{"formula": "the aqueous cleavage of the Si-N bond of Si(CH2SiH3)(OH)2-NHSiH3 (a cluster model of SiCN) by H2F3⁻", "case": "3 further explicit waters, etchant at 1 mol/L, associative path", "xc": "ωB97M-V/SMD//B3LYP-D4", "remark": "this method missed its lab check; ωB97M-V's Si-N barriers are far below those from measured etch rates", "free energy of activation ΔG_act (25 °C, max. rise from reactants or any prior minimum) [kJ/mol]": 53.6, "log₁₀(k_TST/s⁻¹) per bond (25 °C, [etchant] = 1 M)": 3.4, "base-10 logarithm of the second-order rate constant per bond in L/(mol·s) from the Eyring equation at 25 °C and infinite dilution": 3.4}
{"formula": "HO₂⁻ attack on the Ti-N bond of Ti(OH)₃-NHTi(OH)₃ in water, with the O-O bond of HO₂⁻ kept intact (cluster model of an oxidised Ti nitride surface)", "case": "3 additional explicit H₂O, etchant at 1 mol L⁻¹, path starting with binding of the new group at the metal center", "xc": "ωB97M-V/C-PCM//B3LYP-D4", "remark": "this method missed its lab check; the metal has fewer neighbors than in many solids, so may react far more easily than its film; the metal may hold too few waters; ωB97M-V's barriers on metals are below measured ones; forms with a further bridge, which can be much lower, were left out", "free energy of activation ΔG_act (25 °C, max. rise from reactants or any prior minimum) [kJ/mol]": 15.5, "log₁₀(k_TST/s⁻¹) per bond (25 °C, [etchant] = 1 M)": 10.1}
{"formula": "Si–Si bond oxidation in SiF₃-SiH(SiH₃)₂ (Si cluster model) by aqueous HO₂⁻", "case": "microsolvated by 3 additional H2O, etchant at 1 M, multistep oxidative route, not the lowest identified", "xc": "LC-ωPBE-D3(BJ)/SMD//B3LYP-D4", "remark": "this method missed its lab check; rough, as a constrained structure stands in for a saddle", "free energy of activation ΔG_act (25 °C, max. rise from reactants or any prior minimum) [kJ/mol]": 61.9}
{"formula": "F⁻-induced Si–N bond scission in the SiCN model cluster Si(OH)₃-N(CH₃)SiH₃ in water", "case": "3 additional explicit water molecules, 1 M etchant, associative mechanism", "xc": "LC-ωPBE-D3(BJ)/SMD//B3LYP-D4", "remark": "this method missed its lab check; ωB97M-V's Si-N barriers are far below those from measured etch rates", "free energy of activation ΔG_act (25 °C, max. rise from reactants or any prior minimum) [kJ/mol]": 66.4, "log₁₀(k_TST/s⁻¹) per bond (25 °C, [etchant] = 1 M)": 1.2}